First-principles data

Within ωB97X-D3(BJ), gaseous Fe(CO)3(CNMe) (name: tricarbonyl(methyl isocyanide)iron) (remark: a ground state's spin is unsure) is found to have an E_ZPE of 1.939 eV.